crystal  symmetry  system  theory  remark  substitution energy [eV]
tetragonal Zr2Ti3VC6  P4/mmm, #123  Ta incorporated on the Ti sublattice (site 2 of 2), substituted fraction x = 1/12  r2SCAN  -  -0.1
monoclinic TaSn3S4Se4  P2/m, #10  Te incorporated on the S sublattice (next to 2 Sn and 1 Ta), substituted fraction x = 1/8  MS-B86bl  doubtful: it includes the strain energy of another functional's geometry  0.6
La2BiO2  I4/mmm  Ag substituting for Bi, 1 in 5  r2SCAN  -  1.4
Sc3ZnGa2  P-3m1  Sn substituting for Ga (site 2 of 3), 1 in 12  vdW-DF3-opt1  doubtful: it includes the strain energy of another functional's geometry  0.1